First-principles data

Formula, Space group, System, Functional, off-diagonal share of the phonon thermal conductivity at room temperature from r2SCAN Boltzmann transport with one atomic species assigned a different mass [%], Four-phonon scattering fraction for heat-carrying modes at room temperature from the Boltzmann transport equation with r2SCAN and an altered atomic mass for one element [%], "Phonon mean free path at 50% cumulative lattice thermal conductivity at room temperature (BTE, r2SCAN, one element's mass changed) [nm]", "κL along a at room temperature (BTE, r2SCAN, one element's mass modified) [W/m·K]", "b-direction κph at room temperature from the Peierls–Boltzmann equation at the r²SCAN level, with one element assigned a different atomic mass [W/m·K]", c-axis lattice thermal conductivity at room temperature from the Boltzmann transport equation in r2SCAN with the atomic mass of one element altered [W/m·K]
trigonal ordered Ga₀.₅Al₀.₅N, P3m1, "temperature: 300, mass of: Ga, mass: 27.0", "Boltzmann equation in r2SCAN, with Ga's mass set to 27", 0.00, 2.0, 415.8, 292.78, 292.78, 246.50
tetragonal Ba₈P₅Br, I4̄, "temperature: 300, mass of: Br, mass: 16.0", "Boltzmann equation in r2SCAN+rVV10, with Br's mass set to 16", 11.87, 8.4, 32.7, 1.34, 1.34, 1.44
orthorhombic magnesium zinc sulfide Mg₂ZnS₃, Cmc2₁, "temperature: 300, grain: 20, mass of: Zn, mass: 112.4", "Boltzmann equation in r2SCAN, with Zn's mass set to 112.4", 1.35, 7.8, 224.0, 10.07, 10.32, 12.77
chalcopyrite CuGaTe2, I-42d, "temperature: 300, mass of: Ga, mass: 27.0", "Boltzmann equation in r2SCAN, with Ga's mass set to 27", 1.22, 15.4, 146.8, 11.06, 11.06, 10.49
monoclinic Al₂Si₂O₇, P2₁/c, "temperature: 300, mass of: Al, mass: 114.8", "Boltzmann equation in r2SCAN, with Al's mass set to 114.8", 1.82, 4.9, 135.3, 15.14, 14.50, 14.17
orthorhombic InMg₂SbN₄, Pmn2₁, "temperature: 300, mass of: In, mass: 24.3", "Boltzmann equation in r2SCAN, with In's mass set to 24.3", 0.33, 2.6, 317.9, 57.52, 44.93, 55.65
triclinic Zr₃MgLa₂Ba₂O₁₂, P1, "temperature: 300, mass of: Ba, mass: 87.6", "Boltzmann equation in r2SCAN, with Ba's mass set to 87.6", 28.84, 10.1, 29.4, 2.05, 2.02, 2.25
AlSe, R3m, "temperature: 300, mass of: Al, mass: 69.7", "Boltzmann equation in r2SCAN+D4, with Al's mass set to 69.7", 0.15, 10.0, 109.6, 27.53, 27.53, 1.55
half-Heusler yttrium platinum antimonide, -, "temperature: 300, mass of: Pt, mass: 58.7", "Boltzmann equation in r2SCAN, with Pt's mass set to 58.7", 0.75, 7.8, 34.2, 8.13, 8.13, 8.13
SrZn2BeO4, I-42m, "temperature: 300, grain: 20, mass of: Sr, mass: 24.3", "Boltzmann equation in r2SCAN, with Sr's mass set to 24.3", 5.33, 5.4, 35.7, 8.93, 8.93, 5.88
kesterite ZnAg₂GeS₄, -, "temperature: 300, mass of: Ag, mass: 24.3", "Boltzmann equation in r2SCAN, with Ag's mass set to 24.3", 13.61, 27.1, 12.9, 1.60, 1.60, 1.52
trigonal InGeSe₃, P3̄1m, "temperature: 300, mass of: Se, mass: 127.6", "Boltzmann equation in r2SCAN+rVV10, with Se's mass set to 127.6", 3.46, 6.4, 48.8, 4.33, 4.33, 1.11